Computed values

Formula; Case; Method; Remark; Energy of the solute at its most stable segregation site minus that on a substitutional site in bulk HfO2 [eV]
Ti on a Hf site at the (110) twin boundary of monoclinic HfO2; charge 0, GB area of 1.15 nm² per solute atom; DD-PBE0; not checked against measurements; -0.38